DFT results

PBEsol run on Mo self-diffusion along the coincidence interface of Mo(110) with Ti(0001), commensurate 15:14 supercell, rotated 0.4°, with Ti strained 1.4%/-0.6% (remark: the same calculation in r2SCAN missed its lab check; an idealized interface; metastable, as the host can rebuild around the defect) finished: Mo monovacancy formation energy = 2.69 eV